First-principles data

Crystal & Space group & Method & E$_{g}$ (PBE0) [eV] \\
\hline
Li$_{3}$Zn$_{2}$Be$_{8}$B$_{3}$O$_{16}$ & P$\bar{4}$ & PBE0 & 8.18 \\
Li$_{2}$ZnBe$_{3}$B$_{2}$O$_{8}$ & P$\bar{4}$ & PBE0 & 7.95 \\